First-principles data

compound & system & method & remark & result \\
\hline
H/Si(001)-(2×1) (fully covered apart from the reacting sites) & band of the antisymmetric Si-H stretch of SiH3 bonded to Ge (2 modes per cell) at the reacting site after the step SiH3Cl(g) → SiH3* + Cl* (at the two atoms of one dimer (bare Ge and bare Ge)), A$_{cell}$ = 2.4 nm² & DFT (PBEsol) & the product may have lower forms & intensity-weighted band centre (harmonic) 2158 1/cm \\
beta-trisilicon tetranitride & point defect Mg$_\text{Si}$, charge -2, Cs symmetry, local vibrational mode: the 3rd highest of 3, mostly of atoms other than the defect's Mg & HSE06 at r²SCAN's lattice & may lie within the host's longitudinal optical band & harm. freq. 1193 1/cm \\
α-cristobalite SiO2(101) with 4.9 single silanols per nm² & band of the antisymmetric Si-O stretch of O bonded to two Si (one mode per cell) at the reacting site after the step O-H* + Si(nPr)Cl3 → O-SiCl3* + C3H8, 1.6 nm² cell & DFT (PBEsol) & such values missed their lab check in r2SCAN+rVV10; the product may have lower forms & harm. freq. 1112 1/cm \\
fluorinated monoclinic HfO2(-111), with 18.3 F per nm² & band of the antisymmetric Hf-F stretch of F bonded to three Hf (mixed with the Hf-F stretch of F bonded to two Hf; 3 modes per cell), A$_{cell}$ = 1.3 nm² & rev-vdW-DF2 & such values missed their lab check in r2SCAN+rVV10 & intensity-weighted band centre (harmonic) 515 1/cm \\